First-principles data

Compound; Symmetry; Functional; Result
ordered Cs₀.₇₅K₀.₂₅Se; Immm; r2SCAN with spin–orbit coupling; "valence spin splitting 0.00 meV; valence spin splitting coefficient α 0.00 eV Å; conduction spin splitting 0.00 meV; conduction spin splitting coefficient α 0.00 eV Å"
Na₃Sr₂NbSe₆; C2/m; r2SCAN with spin–orbit coupling; "valence spin splitting 0.00 meV; valence spin splitting coefficient α 0.00 eV Å; conduction spin splitting 0.00 meV; conduction spin splitting coefficient α 0.00 eV Å"
ordered ZrI₀.₅Cl₂.₅; Amm2; r2SCAN with spin–orbit coupling; "valence spin splitting 0.00 meV; conduction spin splitting 0.00 meV"
SrCa(OH)₂Cl₂; P3m1; r2SCAN with spin–orbit coupling; "valence spin splitting 0.00 meV; conduction spin splitting 0.00 meV"
AgCuIn₂S₄; I4̄; r2SCAN with spin–orbit coupling; "valence spin splitting 1 meV; valence spin splitting coefficient α 0.07 eV Å; conduction spin splitting 0.00 meV; conduction spin splitting coefficient α 0.08 eV Å"
NaBCl₄; I4̄2m; r2SCAN with spin–orbit coupling; "valence spin splitting 0.00 meV; conduction spin splitting 0.00 meV"
Fr₂PCl₇; Fm3̄m; r2SCAN with spin–orbit coupling; "valence spin splitting 0.00 meV; valence spin splitting coefficient α 0.00 eV Å; conduction spin splitting 0.00 meV; conduction spin splitting coefficient α 0.00 eV Å"
C₉H₈INO₂S; P1̄; r2SCAN with spin–orbit coupling; "valence spin splitting 0.00 meV; valence spin splitting coefficient α 0.00 eV Å; conduction spin splitting 0.00 meV; conduction spin splitting coefficient α 0.00 eV Å"